Task: estimate the r²SCAN ΔSCF on r²SCAN+rVV10 geometries result for an O atom (bonded to 3 Co of the surface) of the adsorbed product of the step OH* → O* + H* (earlier: OH is adsorbed alone) on pristine Co(0001) (coverage 1.19 per nm²) (remark: not checked against measurements; the product may have lower forms).
Answer: EB(O 1s) + Φ(adsorbate-free surface) − EB(O 1s of O bonded to 2 H in gas-phase H2O) -5.79 eV, oxygen 1s chemical shift (initial-state part, relative to oxygen bonded to 2 H in H2O vapour, after adding the work function of the surface without adsorbates) 0.65 eV and final-state (FS) term of the O 1s CLS (ref. O bound to 2 H in H2O gas, adsorbate-free surface WF added) -6.44 eV

Q: What does r2SCAN meta-GGA give for an In atom (bonded to 6 O; to 5 O without the defect; 2.79 Å from the defect) at an O vacancy holding two H (charge +2; as one H on metal and a hydroxyl; the missing O was bonded to 2 In and 1 Ga; nearest metals Ga at 1.8 Å, In at 2.3 Å, In at 2.9 Å, In at 3.7 Å and Ga at 3.7 Å) in In-Ga-O in the amorphous phase (In:Ga at. ratio 1:1) (remark: not checked against measurements; a learned potential made the glass; without the cell's charged background, about 0.2 eV higher per unit of positive charge; with the core hole its sign may differ)?
A: The In 1s binding energy shift without final-state effects, relative to the In average in the defect-free film is -0.39 eV and the initial-state chemical shift of the In 1s XPS binding energy from the same atom's defect-free value is -0.05 eV.

Q: What does optB88-vdW//rev-vdW-DF2 give for the reaction MoCp2Cl* + AlH3Cl* → MoHCp2Cl* + AlH2Cl* on Mo(110) (remark: this method puts whole depositions too far uphill; an adsorbate's ring lies on the surface, and has nearly left its metal; a bond is so stretched that an adsorbate may be little more than its pieces)?
A: The ΔE_rxn (species adsorbed separately) is -0.52 eV.

Task: estimate the rev-vdW-DF2 result for the surface reaction SiH2OCH3(a) → SiHOCH3(a) + H(a) on the Si termination of HfSi(210) (unit cell axes b < c < a).
Answer: Si-H separation at the saddle point for the dissociating bond 2.08 Å, TS imaginary mode frequency with a frozen slab (absolute value) 753 1/cm, q_ads(TS), net Bader charge -0.67 e and E_ZPE(TS) − E_ZPE(IS) -0.10 eV

Task: estimate the ωB97X-D3(BJ) result for the abstraction reaction Zn(C2H5)2 + O → Zn(CH3CH)(C2H5) + OH in the gas phase.
Answer: charge on Zn in the first product from Hirshfeld population analysis 0.45 e, length of the newly formed O–H bond in the second product 0.98 Å, O-H Mayer BO (bond formed, product 2) 0.99 and q(O) (Hirshfeld, second product) -0.17 e

Q: What does r²SCAN ΔSCF on r²SCAN+rVV10 geometries give for an F atom (bonded to Ge of the surface; F-surface Ge 1.77 Å) of reacted SF4 (split into F2S (on Ge) and 2 × F (on Ge)) on bare (100)-oriented germanium surface with asymmetric dimers in a primitive (2×2) pattern (coverage 0.78 per nm²) (remark: its lab check passed, but had no case like this; other products may be lower)?
A: The F 1s BE (vs. E_vac of the adsorbate-free surface, one-point calibration to experiment) is 688.50 eV.

Task: estimate the HSE06 on r²SCAN geometries result for a Zn atom (bonded to 4 O; 3.80 Å from the defect) at an O vacancy (charge 0; the missing O was bonded to 2 Ga and 1 Zn; nearest metals Ga at 1.5 Å, Ga at 1.7 Å, Ga at 3.5 Å, Ga at 3.6 Å and Zn at 3.6 Å) in Ga-Zn-O in the amorphous phase (Ga:Zn at. ratio 1:1) (remark: such values missed their lab check; a learned potential made the glass; includes a lasting rearrangement of the glass).
Answer: ⁶⁷Zn quadrupole coupling C_Q (eQV_zz/h) 14.2 MHz

Q: What does HSE06 hybrid DFT give for wurtzite-structure ZnS with 25% of its cation sites occupied by Ca (stress-free, one quasi-random Zn36Ca12S48 cell, single domain) (remark: not checked against measurements)?
A: The piezoelectric tensor component e33 is 0.87 C m⁻², the piezoelectric tensor component e31 is -0.21 C m⁻², the piezoelectric tensor component e15 is -0.17 C m⁻² and the effective piezoelectric stress coefficient e31,f of a clamped film is -0.72 C m⁻².

Task: estimate the r2SCAN meta-GGA result for an O atom (bonded to 2 In, 1 Ga and 1 Zn; 3.61 Å from the defect) at an O vacancy (charge +2; the missing O was bonded to 1 In, 1 Ga and 1 Zn; nearest metals Zn at 2.4 Å, Ga at 2.8 Å, In at 2.9 Å, Ga at 3.1 Å and Ga at 3.2 Å) in amorphous In-Ga-Zn oxide (In:Ga:Zn = 1:2:1) (remark: such values missed their lab check; a learned potential made the glass).
Answer: electric quadrupole coupling constant C_Q of the O-17 nucleus 5.57 MHz and EFG tensor asymmetry 0.28

Q: What does LC-ωPBE-D3(BJ)/SMD//B3LYP-D4 give for HF-driven scission of the Ge–O bond of Ge(GeH3)(OH)2–OGeH3, a cluster model of native germanium oxide, in aqueous solution (3 further explicit waters, etchant at 1 mol/L, associative path) (remark: this method missed its lab check; in ωB97M-V/SMD it lies below a neighboring minimum, so is no barrier from that side)?
A: The Gibbs energy ΔG at 25 °C of transition state 2 (2 hydrogen transfers) referenced to infinitely separated reactants is 51.7 kJ mol⁻¹ and the G(TS3, H transfer) − G(isolated reactants) at 25 °C is 48.3 kJ mol⁻¹.

Task: estimate the RPBE result for substitutional Mn–V_Al pair diffusion along the Σ3 (111)[1-10] symmetric tilt grain boundary in CsCl-type RhAl (remark: not checked against measurements).
Answer: E_segr vs the same defect in bulk RhAl (<0 = bound) -0.75 eV

Q: What does HSE06 ΔSCF on r²SCAN+rVV10 geometries give for a surface Si atom (bonded to 3 Si, and to Si of the adsorbate; 1.9 Å below the adsorbate-free surface's top heavy atom) beside reacted Si2H6 (split into SiH3 (on Si) and ClH3Si (with Cl from the slab, with no bond to the surface)) on Si(111), with one Cl on each top Si atom (coverage 0.87 per nm²) (remark: its lab check passed, but had no case like this; other products may be lower)?
A: The Si 2p3/2 BE (vs. E_vac of the adsorbate-free surface, one-point calibration to experiment) is 105.13 eV and the XPS chemical shift of Si 2p3/2 from the substrate component is -0.10 eV.

Task: estimate the harmonic transition-state theory on rev-vdW-DF2 result for the surface reaction Si3H8_ad → SiH3SiHSiH3_ad + H_ad on Si-terminated WSi2(112) (tetragonal phase) in the presence of 8.0 coadsorbed Cl per nm² (1.24 nm² cell) (remark: this method missed its lab check on clean surfaces' barriers; the surface itself rearranges; the layer rearranges into a lower form than its reference; the layer has a lower arrangement that the search missed; counts from the reactant's rearranged layer; the top may be too high, as its layer is in a higher form than the reactant's; may include a further rebuilding of the surface).
Answer: log10(kf/s⁻¹) at 200 °C -5.1, log10(kf/s⁻¹) at 300 °C -2.3 and log10(kf/s⁻¹) at 400 °C -0.3

Task: estimate the r²SCAN+rVV10 result for the ligand transfer F* + Al(CH3)3 → CH3* + AlF(CH3)2, which hands CH3 to a top Sc atom (originally bonded to 5 F) on ScF3(100) slab at its fivefold-coordinated site (1.62 nm² cell) (remark: not checked against measurements).
Answer: reactant adsorption energy before reaction (negative means binding) -1.96 eV and reaction energy from the separated reactants to the separated products 0.67 eV

Task: estimate the r2SCAN meta-GGA result for Hf replacing La neighboring a vacancy on the La sublattice (Hf_{La}–V_{La}) in hexagonal lanthanum oxide [#164] (in its lowest form at each charge) (remark: the supercell may bias an open shell's anisotropy; not checked against measurements).
Answer: strain derivative of the defect formation energy, dE_f/dε, for biaxial tension in the (001) plane, q = -3, EF at the VBM -180 meV/%, rate of change of the formation energy with uniaxial-stress tensile strain along [100], q = -3, Fermi energy at the valence band edge, lowest value over orientations -56 meV/% and maximum strain derivative of the defect formation energy over orientations, uniaxial tension along [100], charge state -3, Fermi level at the VBM -18 meV/%

Q: What does r²SCAN with a full core hole give for an O atom (neighbours Zn at 1.90 Å (which has 4 O), Zn at 1.92 Å (4 O), Zn at 1.96 Å (4 O), Zn at 2.34 Å (4 O); 2.35 Å from the defect) at an O vacancy (charge 0; the missing O was bonded to 1 Ga and 3 Zn; nearest metals Zn at 1.5 Å, Ga at 1.6 Å, Zn at 2.0 Å, Zn at 2.7 Å and Zn at 3.5 Å) in In-Ga-Zn oxide (amorphous, 1:3:6 metal atomic ratio) (remark: such values missed their lab check; a learned potential made the glass)?
A: The O K-edge absorption onset shift relative to the same atom without the defect is -0.19 eV and the defect-induced shift of the same atom's O K-edge absorption centroid is -0.20 eV.

Q: What does DFT (PBEsol) give for the band of the symmetric Si-O stretch of OH bonded to Si (one mode per cell) at the reacting site before the step O-H* + (O)2Hf(NEtMe)2* → (O)3Hf(NEtMe)* + HNEtMe (earlier: Hf(NEtMe)4 binds at O-H and loses NEtMe as HNEtMe, then the grafted group loses NEtMe as HNEtMe to another O-H) on amorphous SiO2 with a surface OH density of 4.1 nm⁻² (1.5 nm² cell) (remark: not checked against measurements; one small patch, and a learned potential made the glass; rough, from few k-points)?
A: The IIR per cell (in-plane, x + y) is 63 km/mol.

Q: What does HSE06 hybrid DFT give for Nb replacing Sn neighboring Zn replacing Sn (Nb_{Sn}–Zn_{Sn}) in rutile tin dioxide [#136] (charge +1, spin 1, about C1 symmetry, nucleus: Sn with 6 O at 2.02 to 2.21 Å, 3.69 Å from the atom with the most spin) (remark: the isotropic part lacks core polarization)?
A: The smallest-magnitude principal value of the ¹¹⁹Sn hyperfine tensor is 54.9 MHz, the intermediate-magnitude principal value of the ¹¹⁹Sn hyperfine tensor is 57.6 MHz and the principal ¹¹⁹Sn hyperfine coupling constant of largest magnitude is 65.5 MHz.

Q: What does HSE06 hybrid DFT give for a Si dangling bond (backed by two O and one Ge) near the interface of SiO2 on Ge(001) (1.1 Å into the amorphous SiO2 from interface 2) (remark: one site in one model; this method missed its lab check)?
A: The Fermi-contact term A_iso for Si-29, atom of highest spin density, q = 0 is -724.0 MHz.

Task: estimate the HSE06 hybrid DFT result for a Ga atom (bonded to 3 N at 1.94 Å; 2.0 Å from the defect's centre; 3.5 Å into the Al0.25Ga0.75N from the interface at the N face (000-1) of GaN) at an N vacancy (charge +1; 4.1 Å into the Al0.25Ga0.75N from the interface at the N face (000-1) of GaN) in a stack of Al0.25Ga0.75N/GaN(0001) with the Al0.25Ga0.75N coherently strained to the substrate (remark: one small model of the interface; the alloy is an ordered stand-in).
Answer: net charge on Ga from ground-state IAO population analysis 0.68 e

Q: What does rev-vdW-DF2//r²SCAN+rVV10 give for the etch step *OH + *OH → *O + H2O(g) (H2O forming from OH and a neighbouring OH; once the site has reacted with 2 HF) on pristine wurtzite ZnO(10-10) (1.34 nm² cell) (remark: not checked against measurements; other bonds change too; the initial surface may have a lower form)?
A: The reaction energy (to the separated products, at the best site found) is 1.46 eV.

Q: What does r²SCAN+rVV10 give for wurtzite ZnO with Li on 25% of the cation sites and Al on 25% of the cation sites (stress-free, one quasi-random Zn24Li12Al12O48 cell, lowest unconstrained path found for polarization reversal in 48 formula units) (remark: not checked against measurements)?
A: The ferroelectric switching barrier is 37.5 meV per formula unit.

Q: What does ωB97M-V with measured sublimation enthalpies and rev-vdW-DF2's formation energy of the solid give for the reaction Ru(CO)5(g) + 3/2 AlH(CH3)2(g) → RuAl(s) + 1/2 Al(CH3)3(g) + 5 CO(g) + 3/2 CH4(g) (remark: this method missed its lab check)?
A: The reaction enthalpy at 298 K is -1.28 eV.

Task: estimate the HSE06 hybrid DFT result for F replacing O neighboring Y replacing Hf (F_{O}–Y_{Hf}) in HZO (HfZrO4) [#7] (polar orthorhombic phase, Hf and Zr in alternate (001) planes, charge +1, spin 1/2, on the O site with 2 Hf and 1 Zr at a mean 2.11 Å, about C1 symmetry, nucleus: Zr with 7 O at 2.09 to 2.26 Å, 2.12 Å from the atom with the most spin) (remark: a lower, rearranged state exists; the isotropic part is numerically unsure by about 3 MHz; the isotropic part lacks core polarization).
Answer: a_iso(⁹¹Zr) 11.0 MHz